DFT results

a bilayer of α-In2Se3-type In2S3 (fourfold side up) on α-In2Se3-type In2S3 (fourfold side down) midway between AbBcA BaCcB and AbBcA CbAaC stacking, at +2% biaxial strain, sites lettered from the bottom, anions in capitals by HSE06-D3(BJ) on r²SCAN+rVV10 geometries (remark: not checked against measurements; sensitive to the layer spacing, which this method didn't relax) -> total energy minus that of the AbBcA BaCcB-stacked structure 35.95 meV per unit cell